The (0001) face of CrSi2-type TaGe2 (t_film = 11.2 Å) was studied in rev-vdW-DF2, where its WF equals 4.54 eV.
A neutral Si-on-Ni antisite in CoNiSi4 (R-3m) (24-atom cell, from the pure elements) was studied in r²SCAN, where its defect formation enthalpy ΔH_f equals 3.46 eV.
The (100) surface of Ta2TiC3 (C2/m) (13.2 Å film) was studied in PBEsol, where its surface energy equals 1.93 J/m².
Within LDA, ordered Ga0.8Al0.2As (Cm) is found to have a harmonic mean of the directional hole effective masses of 0.088 mₑ.
Ag2In5 (C2/m) was studied in PBEsol, where its D(E) averaged from about 0.2 eV below to about 0.2 eV above E_F equals 0.390 states/eV per atom, its isotropic shear modulus μ (Hill approximation) equals 5.03 GPa, its modulus of elasticity (Hill average) equals 14.64 GPa, its Poisson's ratio (Voigt–Reuss–Hill average) equals 0.455, its longitudinal acoustic velocity (polycrystalline average) equals 2.696 km/s and its speed of sound (shear waves, polycrystal) equals 0.771 km/s.
The (311) surface of Nb (Im-3m) (5.0 Å film) was studied in PBEsol, where its mean nearest-neighbour distance equals 2.553 Å, its extent of the slab's atomic coordinates along the surface normal equals 3.797 Å and its smallest interatomic separation equals 2.446 Å.
Within PBEsol, the (1 1 0) face of zincblende AlSb (t_film = 10.9 Å) is found to have a theoretical band gap E_g of 0.43 eV. As measured, bulk AlSb (F-43m) has a band gap of 1.65 eV (indirect).
The (10-10) face of CoPd (P6_3/mmc) (t_film = 9.2 Å) was studied in PBEsol, where its magnetic moment equals 1.11 μ_B/atom.